DFT results

1. single-silanol-terminated (101) surface of α-cristobalite SiO$_2$ with a hydroxyl density of 4.9 nm⁻², etch step (*O)HfF3 + HF(g) + H2O(g) → *OH + HfF4(g) + H2O(g) (HF breaking the last Hf-O back bond, with H2O as the proton's relay; once the site has reacted with 2 HF; Hf in place of the reacting Si atom; the site also has a dative bond to *OH), 1.63 nm² slab model: r2SCAN+rVV10 (remark: the reference surface relaxed to a lower form) change in outward dipole moment per cell after the reaction step and removal of any gaseous product, relative to the surface before the step 0.63 e Å